Calculated properties

Calculations on the (100) surface plane of ordered Si<sub>0.5</sub>Ge<sub>0.5</sub> (space group Pmma) (H-passivated thin film, t = 7.9 Å) with DFT (PBE) yield a surface formation energy with respect to the bulk and H<sub>2</sub> molecules of 0.230 J m-2.
With RPBE, we obtain for the (001) surface of diamond-cubic Ge (space group Fd-3m) (4.3 Å film, hydrogen-capped) (remark: doubtful: it includes the strain energy of another functional's geometry) a surface formation energy with respect to the bulk and H<sub>2</sub> molecules of 0.666 J m-2.